First-principles data

When lanthanum niobium tungsten oxide (La4Nb4W5O27) (P-3c1) is calculated with DFT-r2SCAN, the density is 6.99 g cm⁻³, the energy relative to competing phases is 78 meV atom⁻¹, the cohesive energy (E_coh) is 6.79 eV atom⁻¹ and the density of states at the Fermi level is 0.26 per eV per atom.

We ran DFT-r2SCAN on lithium thallium selenide (LiTlSe) (P3m1) and found that its r2SCAN high-frequency relative permittivity is 7.48.

When a GaTi3C2 MAX phase(10-10) slab is calculated with DFT-r2SCAN, the work function Φ is 3.86 eV.

When Sc2AsTe (R-3m) is calculated with DFT-r2SCAN, the E_form is -1.53 eV atom⁻¹.

We ran DFT-HSE06 on TaZr6SbO17 (Ima2) and found that its calculated direct gap Eg^dir is 4.31 eV.

We ran Boltzmann equation in the hybrid HSE06 on marcasite iron(II) disulfide and found that its ratio of coherences' conductivity κC to total lattice thermal conductivity at 300 K (Boltzmann equation, HSE06) is 0.10 %, its ratio of κL along the most conductive direction to that along the least conductive at 300 K (Boltzmann transport, HSE06) is 1.36, its lattice contribution to the thermal conductivity at 300 K, minimized over direction (Boltzmann equation, HSE06 hybrid functional) is 67.59 W/(m·K), its mode-averaged phonon linewidth normalized by frequency at 300 K with the HSE06 hybrid functional is 0.1 % and its Tr(κph)/3 at 300 K at the HSE06 level is 77.35 W/(m·K). Measurements on FeS2 (Pa-3) find a thermal conductivity of 38 W/(m K) (273 K).

When Mo4P3Te2 (R3m) is calculated with r2SCAN+D4, the magnetic moment per atom is 0.00 μ_B/atom.

We ran r2SCANh on CuV2O6 (P-1) (remark: the magnetic order is undecided) and found that its magnetic moment per atom is 0.11 μ_B/atom.

When titanium manganese arsenide (TiMn3As4) (P63/mmc) is calculated with DFT-r2SCAN (remark: the magnetic order is undecided), the magnetic moment per atom is 1.37 μ_B/atom.

We ran DFT-r2SCAN on MoC (molybdenum monocarbide) (I41md) and found that its magnetic moment per atom is 0.00 μ_B/atom.

When AlAs (aluminum arsenide) (Pbam) is calculated with DFT-r2SCAN, the bulk elastic modulus is 70 GPa. In the lab, AlAs (zincblende, F-43m) shows a bulk modulus of 77 GPa.

We ran r2SCAN+rVV10 on YGeSbTe4 (Pnma) (temperature: 300) and found that its lattice thermal conductivity along [001] at 300 K obtained by solving the BTE with r2SCAN force constants is 0.72 W/(m·K).

When wurtzite magnesium telluride is calculated with DFT-r2SCAN, the maximum electromechanical coupling coefficient k_t² is 1.3 %, the largest d33 over all crystal orientations is 6.3 pC/N, the e33,max is 0.23 C m⁻², the max. clamped-film piezoelectric constant e31,f is 0.21 C m⁻², the maximum piezoelectric voltage constant g33 is 91.3 mV m/N and the max. harvester FoM e31,f²/ε is 0.6 GPa.

When vanadium carbide (V5C4) (I4/m) is calculated with DFT-PBEsol, the calculated band gap is 0.00 eV.

We ran Ziman's formula (on r2SCAN's electron-phonon coupling, with PBEsol's spin-orbit correction) on ZrSi2-type hafnium disilicide (spin-orbit: if heavy) and found that its phonon-limited TCR at 300 K (r2SCAN, including any SOC correction) is 0.402 % per K.

When InSb2S4I (C2/m) is calculated with r2SCAN+rVV10, the atomic volume is 25.5 Å^3/atom.

We ran DFT-r2SCAN on potassium uranium sulfide (KUS3) (I4/mcm) and found that its density is 4.55 g cm⁻³, its energy relative to competing phases is 6 meV atom⁻¹ and its cohesive energy (E_coh) is 4.67 eV atom⁻¹.

We ran r2SCAN, with independent particles on Sc4PtAu3 (Im-3m) (gap: HSE06, wavelength: 248, period: 100, width: 30, height: 150) and found that its real part of the film's complex refractive index at 248 nm is 2.52 and its film extinction coefficient at 248 nm is 1.91.

When lead indium sulfide (PbIn2S4) (Pnma) is calculated with r2SCAN+rVV10, the E_form is -0.77 eV atom⁻¹.

We ran DFT-r2SCAN on K4LiMgTaNiAs4 (I222) and found that its magnetic moment per atom is 0.00 μ_B/atom.

We ran DFT-r2SCAN on the (112) surface plane of scandium vanadium cobalt boride (ScVCoB6) (Pmma) (non-spin-polarized) and found that its surface energy σ is 2.65 J m-2.

When Ca2CuTeO6 (P21/c) is calculated with r2SCAN+U, the maximum local magnetic moment is 0.73 Bohr magnetons, the magnetic polarization J is 0.00 T and the ferromagnetic stabilization energy relative to the lowest competing magnetic order is -2.4 meV per magnetic atom.

We ran r2SCAN+rVV10 on Ga2In2AuAg3Te8 (P-4) and found that its atomic volume is 31.6 Å^3/atom.

When iron palladium phosphide (FePdP) (Pnma) is calculated with DFT-r2SCAN, the bulk elastic modulus is 155 GPa.

When vanadium nitride (V4N3) (I4/mmm) is calculated with DFT-r2SCAN, the maximum local magnetic moment is 0.80 Bohr magnetons, the magnetic polarization J is 0.00 T and the absolute spin polarisation at the Fermi level is 0.00 %.

We ran DFT-HSE06 on Al14NiMgTl2F48 (R3m) and found that its calculated band gap is 6.71 eV.

When cobalt vanadium oxide (CoVO4) (Cmcm) is calculated with r2SCAN+rVV10, the magnetic moment per atom is 0.00 μ_B/atom.

We ran r2SCAN+rVV10 on Pb4Te2SeS (R-3m) and found that its calculated band gap is 0.80 eV.

When titanium vanadium nitride (Ti4VN5) (I4/m) is calculated with DFT-r2SCAN, the magnetic moment per atom is 0.00 μ_B/atom.

We ran r2SCAN+rVV10, from the Fermi surface on calcium scandium sulfide (Ca3Sc2S5) (R-3m) and found that its average plasma frequency is 3.47 eV.

When OF8S (Cm) is calculated with DFT-HSE06, the calculated band gap is 6.32 eV.

We ran r2SCAN+rVV10 on Po2Te3 (C2/m) and found that its magnetic moment per atom is 0.00 μ_B/atom.